First-principles data

the gas-phase reaction ZnMe2 + H2S → ZnMe(SH) + CH4
functional: CCSD(T)//PBE0-D3(BJ)
remark: not checked against measurements; the barrier from the reactants' complex may be much higher
activation enthalpy at 298 K (one step, from separated reactants): 80.3 kJ/mol

gas-phase reaction Ta(vinyl)Cl4 → TaHCl4 + C2H2
functional: CCSD(T)//PBE0-D3(BJ)
remark: not checked against measurements; the saddle lies below the separated products
activation enthalpy at 298 K (one step): 166.3 kJ/mol

the gas-phase abstraction Ru(EtCp)(dmpd) + CH3 → Ru(cyclo[C(CHCH3)CHCHCHCH])(dmpd) + CH4, dmpd: 2,4-dimethylpentadienyl
functional: PBE0-D3(BJ)//ωB97X-D3(BJ)
remark: the same calculation in ωB97M-V missed its lab check on activation energies
activation enthalpy at 298 K (from separated reactants, doublet path): 23.4 kJ/mol

the gas-phase reaction ZrCl3(O2CH) → ZrHCl3 + CO2
functional: ωB97M(2)//PBE0-D3(BJ)
remark: not checked against measurements; the saddle lies below the separated products
activation enthalpy at 298 K (one step): 174.0 kJ/mol

oxidative addition NiCl₂(g) + H₂O(g) → NiH(OH)Cl₂(g)
functional: PW6B95-D3(BJ)//ωB97X-D3(BJ)
remark: the same calculation in ωB97M-V missed its lab check on activation energies
activation enthalpy at 298 K (from separated reactants, triplet path): 296.1 kJ/mol

gas-phase reaction HN(CH3)2 → CH3NCH2 + H2
functional: ωB97M(2)//PBE0-D3(BJ)
remark: the same calculation in ωB97M-V missed its lab check on main-group barriers
activation enthalpy at 298 K (one step): 430.8 kJ/mol

gas-phase reaction SeI2 + NH3 → SeI(NH2) + HI
functional: ωB97M-V//PBE0-D3(BJ)
remark: not checked against measurements; the barrier from the reactants' complex may be much higher
activation enthalpy at 298 K (one step, from separated reactants): 67.6 kJ/mol
Gibbs energy of activation at 298 K and 1 bar (one step, from separated reactants): 112 kJ/mol
Gibbs energy of activation at 500 K and 1 bar (one step, from separated reactants): 144 kJ/mol
Gibbs energy of activation at 700 K and 1 bar (one step, from separated reactants): 175 kJ/mol

gas-phase oxidative addition Ru(chd)(CO)2 + H2O → RuH(chd)(OH)(CO)2, chd: 1,3-cyclohexadiene
functional: r²SCAN-D4//ωB97X-D3(BJ)
remark: the same calculation in ωB97M-V missed its lab check on activation energies; part of the path wasn't followed, so the barrier may be higher
activation enthalpy at 298 K (from separated reactants, singlet path): 86.8 kJ/mol

gas-phase reaction Ga(acac)3 + H2O → Ga(OH)(acac)2 + Hacac, acac: acetylacetonato
functional: ωB97M(2)//PBE0-D3(BJ)
remark: not checked against measurements; a lower saddle may have been missed; the barrier from the reactants' complex may be much higher
activation enthalpy at 298 K (one step, from separated reactants): 83.4 kJ/mol

gas-phase reaction CoCp2 + H2O → CoCp(OH) + CpH
functional: r²SCAN-D4//PBE0-D3(BJ)
remark: not checked against measurements; the saddle lies below the separated products; a ground state's spin is unsure; the products need a change of spin; the barrier from the reactants' complex may be much higher
activation enthalpy at 298 K (one step, from separated reactants): 96.9 kJ/mol

bimolecular gas-phase addition step CH₃OH + MoO₂Cl₂ → MoO(CH₃O)(OH)Cl₂
functional: r²SCAN-D4//ωB97X-D3(BJ)
remark: not checked against measurements
activation enthalpy at 298 K (from separated reactants, singlet path): 43.4 kJ/mol

gas-phase reaction Zn(NEtMe)2 → Zn(NHMe)(NEtMe) + C2H4
functional: r²SCAN-D4//PBE0-D3(BJ)
remark: not checked against measurements
activation enthalpy at 298 K (one step): 251.8 kJ/mol

the gas-phase reaction WO2HBr → WO2 + HBr
functional: CCSD(T)//PBE0-D3(BJ)
remark: not checked against measurements; the saddle lies below the separated products
activation enthalpy at 298 K (one step): 319.3 kJ/mol

gas-phase reaction BHCl2 → BCl + HCl
functional: ωB97M(2)//PBE0-D3(BJ)
remark: the same calculation in ωB97M-V missed its lab check on main-group barriers
activation enthalpy at 298 K (one step): 367.2 kJ/mol

oxidative addition CuI(g) + SiH₂Cl₂(g) → Cu(SiH₂Cl)ClI(g)
functional: PW6B95-D3(BJ)//ωB97X-D3(BJ)
remark: the same calculation in ωB97M-V missed its lab check on activation energies
activation enthalpy at 298 K (from separated reactants, triplet path): 194.8 kJ/mol

gas-phase reaction Sn(tBu)(NMe2)3 + H2O → Sn(tBu)(NMe2)2(OH) + HNMe2
functional: CCSD(T)//PBE0-D3(BJ)
remark: not checked against measurements; the reactants first form a complex; the barrier from the reactants' complex may be much higher
activation enthalpy at 298 K (one step, from separated reactants): -2.3 kJ/mol

gas-phase reaction Pt(acac)2 + HF → PtF(acac) + Hacac, acac: acetylacetonato
functional: CCSD(T)//PBE0-D3(BJ)
remark: not checked against measurements; the saddle lies below the separated products; a lower saddle may have been missed; the barrier from the reactants' complex may be much higher
activation enthalpy at 298 K (one step, from separated reactants): 115.9 kJ/mol

the gas-phase reaction MoF6 + SiH(NH2)3 → MoHF5 + SiF(NH2)3, second reactant: a molecular model of a hydride on nitride; surface modeled: silicon nitride
functional: r²SCAN-D4//ωB97X-D3(BJ)
remark: not checked against measurements
activation enthalpy at 298 K (from separated reactants, singlet path): 19.3 kJ/mol

gas-phase reaction Bi(NEt2)3 + H2O → Bi(NEt2)2(OH) + HNEt2
functional: r²SCAN-D4//PBE0-D3(BJ)
remark: not checked against measurements; the reactants first form a complex; the barrier from the reactants' complex may be much higher
activation enthalpy at 298 K (one step, from separated reactants): -17.2 kJ/mol

gas-phase reaction GaMe2(OiPr) → GaHMe2 + Me2CO
functional: CCSD(T)//PBE0-D3(BJ)
remark: not checked against measurements; the saddle lies below the separated products
activation enthalpy at 298 K (one step): 121.9 kJ/mol

gas-phase reaction Nb(NEtMe)5 + NH3 → Nb(NH2)(NEtMe)4 + HNEtMe
functional: r²SCAN-D4//PBE0-D3(BJ)
remark: not checked against measurements; the barrier from the reactants' complex may be much higher
activation enthalpy at 298 K (one step, from separated reactants): 24.7 kJ/mol

the gas-phase abstraction Ir(acac)(cod) + OH → Ir(CH3C(O)CHC(CH2)O)(cod) + H2O, acac: acetylacetonate, cod: 1,5-cyclooctadiene
functional: PBE0-D3(BJ)//ωB97X-D3(BJ)
remark: the same calculation in ωB97M-V missed its lab check on activation energies; part of the path wasn't followed, so the barrier may be higher
activation enthalpy at 298 K (from separated reactants, doublet path): -33.4 kJ/mol

gas-phase silylation Al(CH3CH(CH3)O)(CH3)2 + Si2H6 → Al(CH3CH(CH3)O)(SiH3)(CH3) + SiH3CH3
functional: PW6B95-D3(BJ)//ωB97X-D3(BJ)
remark: not checked against measurements
activation enthalpy at 298 K (from separated reactants, singlet path): 124.8 kJ/mol

the gas-phase reaction Mo((CH3)3CN)2(N(CH3)2)2 → Mo((CH3)3CN)2(CH3NCH2) + HN(CH3)2
functional: ωB97M(2)//PBE0-D3(BJ)
remark: the same calculation in ωB97M-V missed its lab check on main-group barriers; the saddle lies below the separated products
activation enthalpy at 298 K (one step): 166.6 kJ/mol